compound; symmetry; case; functional; surface energy [J/m2]
KGeON; Pca21; (010) surface, ending in K over O; r²SCAN; 0.26
orthorhombic Co₅B₁₆ (1 0 0) surface; #51; a half-occupied layer of B termination above B; r²SCAN; 2.29
monoclinic C₆H₁₅NO₈ (0 0 1) surface; #4; H (out of CH) termination above H, N, a half-occupied layer of H, a half-occupied layer of H, H, C, C (out of CH) and H₂O; r2SCAN+rVV10; 0.37
triclinic barium zinc diphosphate (0 1 0) surface; #2; ZnO₂ termination above O; r²SCAN; 0.42
B2 ScPt (1 0 0) surface; #221; a half-occupied layer of Pt termination above Sc; r²SCAN; 1.66
cubic SnGeF₆ (1 0 0) surface; #225; F termination above SnGeF₄; r²SCAN; 0.10
hexagonal EuCuP (0001) surface; #194; a half-occupied layer of Eu termination above CuP; r²SCAN; 1.24
LaCoIn5; P4/mmm; (100) surface, ending in half a plane of In over LaCoIn2; r²SCAN; 0.93
LaIr3Ge2; P6/mmm; (10-10) surface, ending in half a plane of LaIr over Ge; r²SCAN; 1.81
monoclinic Gd₃CI₃ (1 0 0) surface; #11; 2 I termination above Gd; r2SCAN+rVV10; 0.31
triclinic K₂H₇P₃O₉ (1 0 1) surface; #2; H (out of HO) termination above O, H, HO, P, O (out of HO) and P; r²SCAN; 0.16
monoclinic Ba₂MgB₂S₆ (2 0 -1) surface; #12; S termination above B; r²SCAN; 0.59
monoclinic YAl₃N₄ (0 1 0) surface; #8; YAl₃N₄ termination above YAl₃N₄; r²SCAN; 1.16
Li3Sr3Ni4N4; Immm; (001) surface, ending in Sr over LiNi2N2; r²SCAN; 0.72
Hf2Ta2C3; C2/m; (100) surface, ending in half a plane of C over Hf; r²SCAN; 3.24
rhombohedral Bi₃Mn₂Sb₃O₁₄ (01-12) surface; #166; a half-occupied layer of Bi₂Sb₂ termination above O; r2SCAN+U; 0.83
orthorhombic titanium monosilicide (0 0 1) surface; #63; TiSi termination above TiSi; r²SCAN; 1.97
tetragonal ScPd₅S (1 0 1) surface; #123; a half-occupied layer of Pd termination above Pd and Pd; r²SCAN; 1.38
tetragonal Si₂BP (1 0 1) surface; #122; a half-occupied layer of Si termination above P; r²SCAN; 1.81
BiCrO3; Pnma; (010) surface, ending in half a plane of BiO over O; r2SCAN+U; 1.35
tetragonal tetrapotassium decachloro-μ-oxodiruthenate (1 0 1) surface; #139; a half-occupied layer of K termination above 2 Cl; r2SCAN+rVV10; 0.25
monoclinic MnSO₃·3H₂O (0 1 0) surface; -; O (out of O₂H) termination above H, H, OH (out of O₂H) and S; r2SCAN+U+rVV10; 0.52
orthorhombic SrPdIn₄ (1 0 0) surface; #63; SrPdIn₄ termination above SrPdIn₄; r²SCAN; 0.78
orthorhombic MnTiSb₂O₈ (1 3 0) surface; #65; a half-occupied layer of Sb termination above 2 O; r2SCAN+U; 0.86